With optB88-vdW//rev-vdW-DF2, we obtain for the surface step Si2H6* + Br* → SiH3SiH2* + HBr* on an Mo(321) slab carrying 6.3 preadsorbed Br atoms per nm² (1.11 nm² of surface per periodic cell) (remark: not checked against measurements; an adsorbed state may be short-lived; it may split as it lands; the layer rearranges into a higher form than its reference, and a lower one may exist) a Δ_rE for separately adsorbed species of 0.96 eV. Calculations on the reaction SiBr2I2* → SiBr2I* + I* on Si-terminated Mo5Si3(110) with r2SCAN+rVV10//rev-vdW-DF2 (remark: not checked against measurements) yield a Δ_rE for separately adsorbed species of -0.38 eV. With r2SCAN+rVV10//rev-vdW-DF2, we obtain for the reaction CF3C(O)O* → CF2C(O)O* + F* on Ir(111) precovered with 5.8 O per nm² (1.03 nm² cell) (remark: not checked against measurements) a Δ_rE for separately adsorbed species of 0.49 eV. Calculations on the reaction Si(SiH3)4(g) → Si(SiH3)3* + SiH3* (dissociative adsorption; the two halves go to facing atoms of two dimer rows) at whichever two nearby dimer atoms give the lowest path (bare Si and bare Si) on bare silicon (001) wafer surface, 2×1 reconstructed (cell cross-section 2.36 nm² parallel to the surface) with RPBE//r2SCAN+rVV10 (remark: not checked against measurements; other bonds change too) yield a product energy referenced to the separated reactants of -2.63 eV. Calculations on the reaction Al-O + HCl → Al-Cl + H-O of one molecule with one Al-O bond in a-LaAlO3 (attack on Al with 4 O ligands, at one bond of length 1.74 Å selected for a low TS, leaving O attached to 2 Al and 1 La at 114° and 139° relative to the bond) with r2SCAN+rVV10 (remark: this method missed its lab check on reaction energies; a learned potential made the glass; other bonds change too; the search is unsure in glasses with a metal; the molecule falls apart with no barrier; the attacked bond doesn't fully break) yield a Δ_rE relative to the infinitely separated molecule and glass, negative if exoergic of -0.80 eV. Calculations on the reaction Al(N(CH3)2)I* → AlI* + N(CH3)2* on Al/Cu-terminated θ-CuAl2(101) with RPBE//rev-vdW-DF2 (remark: this method puts whole depositions too far uphill) yield a Δ_rE for separately adsorbed species of 0.04 eV. Calculations on the reaction Hf(MeCp)(NH3)* → Hf(MeCp)(NH2)* + H* on Hf/N-terminated HfN(100) with optB88-vdW//rev-vdW-DF2 (remark: this method puts whole depositions too far uphill) yield a Δ_rE for separately adsorbed species of -2.05 eV. Calculations on Pt(acac)2(a) + O(a) = Pt(acac)(a) + CH3C(O)2CHC(CH3)O(a) on Pt(111) (acac: acetylacetonate) with r2SCAN+rVV10//rev-vdW-DF2 (remark: this method puts whole depositions too far uphill) yield a Δ_rE for separately adsorbed species of 0.88 eV. With r2SCAN+rVV10, we obtain for the reaction B-N + HBr → B-Br + H-N of one molecule with one B-N bond in sp²-hybridized amorphous BN (minimum from a search over such bonds) (remark: this method missed its lab check on reaction energies; the glass is a bond-switching model) a Δ_rE relative to the infinitely separated molecule and glass, negative if exoergic of -2.03 eV. Calculations on the etch step (*N)2(*NH)Si(OH) + HF(g) + NH3(g) → (*N)2(*NH)SiF + H2O(g) + NH3(g) (HF replacing OH, with NH3 as the proton's relay) on β-Si3N4(0001) with a mixed termination of 6.0 OH nm⁻² and 6.0 NH nm⁻² (computational cell spanning 1.50 nm² in the surface plane) with r2SCAN+rVV10 (remark: not checked against measurements; the surface is metastable, as it has a lower form) yield an energy of the separated products relative to the separated reactants of -0.33 eV, an E(adsorbed products) − E(separated reactants) of -1.45 eV and a combined desorption energy of the two volatile products of 1.13 eV. With HSE06-D3(BJ)//r2SCAN+rVV10, we obtain for the etch step SF4(g) → F (on 1 Al) + SF3 (on 1 O) (SF4 breaking its S-F bond) on bare α-Al2O3(1-102) (1.22 nm² cell) (remark: not checked against measurements) a relative energy of the product (separated reactants = 0) of -1.70 eV. With rev-vdW-DF2, we obtain for CH3CHCH2(a) → CH2CHCH2(a) + H(a) on the Al-terminated (100) face of NiAl (remark: not checked against measurements) a Δ_rE for separately adsorbed species of -0.33 eV. With RPBE//rev-vdW-DF2, we obtain for the dissociation of adsorbed SiH2I into adsorbed SiHI and H on the Si/Ti-terminated Ti5Si3(0001) surface (remark: not checked against measurements; the program warned about an electronic state) a Δ_rE for separately adsorbed species of -0.78 eV. With r2SCAN+rVV10, we obtain for the reaction C=C + HCl → C(Cl)-CH of one molecule with one C=C bond in hydrogenated amorphous carbon (a-C:H) with 36% H (modelled as C96H54) (at one 1.34 Å bond picked for a low transition state, with the attacked C bonded to 3 C, and the double bond's other C to 1 H and 2 C at angles of 110° and 126° to the bond) (remark: this method missed its lab check on reaction energies; the glass is a bond-switching model) a Δ_rE relative to the infinitely separated molecule and glass, negative if exoergic of -0.59 eV. Calculations on the reaction Ni(iPr-dad)2* → Ni(iPr-dad)* + iPr-dad* on Ni/Si-terminated NiSi(010) (axes b < a < c) (iPr-dad: 1,4-diisopropyl-1,4-diazabutadiene) with rev-vdW-DF2 (remark: this method puts whole depositions too far uphill; the surface itself rearranges) yield a Δ_rE for separately adsorbed species of -2.60 eV. Calculations on the elementary step SiHCl3(ads) → SiHCl2(ads) + Cl(ads) on CsCl-structured RuSi(110) terminated by both Ru and Si, at CO precoverage of 6.2 nm⁻² (0.97 nm² of surface per periodic cell) with RPBE//rev-vdW-DF2 (remark: not checked against measurements; the surface itself rearranges) yield a Δ_rE for separately adsorbed species of 0.00 eV. Calculations on the reaction W(CO)5* → W(CO)4* + CO* (further dissociation; following W(CO)6 → W(CO)5* + CO*; the grafted W is bonded to four W of the surface) on clean W(110) (cell cross-section 1.13 nm² parallel to the surface) with RPBE//r2SCAN+rVV10 (remark: not checked against measurements) yield a reaction energy, E(products) − E(reactants) of 0.10 eV and an E_rxn to the product, at the best site located of -0.16 eV. With r2SCAN+rVV10, we obtain for the reaction OH* + AcOH → OAc* + H2O (surface group's replacement) on hydroxylated wurtzite ZnO(0001), with 5.6 bridging OH per nm² (1.08 nm² cell) (remark: not checked against measurements; the polar slab has an unscreened field; the product isn't quite the equation's) an overall reaction energy, from separated reactants to separated products of -0.95 eV, a reaction energy to the adsorbed product state, referenced to the separated reactants, before desorption of -2.14 eV and a ΔE_des of the gaseous product of 1.19 eV. Calculations on the reaction Rh(CH3C(O)CHC(CH2)O)(acac)2* → Rh(acac)2* + CH3C(O)CHC(CH2)O* on Rh(111) precovered with 23.5 B per nm² (1.57 nm² cell, acac: acetylacetonate) with rev-vdW-DF2 (remark: this method puts whole depositions too far uphill; the surface itself rearranges; the layer rearranges into a lower form than its reference; the layer rearranges into a higher form than its reference, and a lower one may exist; the layer has a lower arrangement that the search missed; the search may have missed a lower arrangement of the layer) yield a Δ_rE for separately adsorbed species of -3.13 eV. Calculations on the reaction TiCpNCl3* → TiCpCl3* + N* on N/Ti-terminated TiN(100) with optB88-vdW//rev-vdW-DF2 (remark: this method puts whole depositions too far uphill; an adsorbed state has a lower form, perhaps behind a barrier) yield a Δ_rE for separately adsorbed species of 2.52 eV. Calculations on C–SiH3 bond scission in cyclo[C(CH3)(SiH3)CHCHCHCH]* giving (MeCp)* + SiH3* on Si-terminated ZrSi2(021) (lattice axes c < a < b) with rev-vdW-DF2 (remark: not checked against measurements) yield a Δ_rE for separately adsorbed species of -1.03 eV. Calculations on the surface step HCOOH* + O* → HCOO* + OH* on an Ru(10-15) slab carrying 8.9 preadsorbed O atoms per nm² (1.35 nm² of surface per periodic cell) with RPBE//rev-vdW-DF2 (remark: not checked against measurements; the layer rearranges into a higher form than its reference, and a lower one may exist; the search may have missed a lower arrangement of the layer) yield a Δ_rE for separately adsorbed species of -0.76 eV. Calculations on the reaction CN* → C* + N* on Si-terminated HfSi(210) (axes b < c < a) with rev-vdW-DF2 (remark: not checked against measurements; the surface itself rearranges) yield a Δ_rE for separately adsorbed species of -0.23 eV. With RPBE//r2SCAN+rVV10, we obtain for the reaction In(CH3)3(g) → In(CH3)2* + CH3* (dissociative adsorption; In(CH3)2 goes to the N atom and CH3 to the In atom) at two bonded surface atoms (bare In and bare N) on unpassivated clean InN(11-20) surface (cell cross-section 1.40 nm² parallel to the surface) (remark: not checked against measurements) a product energy referenced to the separated reactants of -0.74 eV.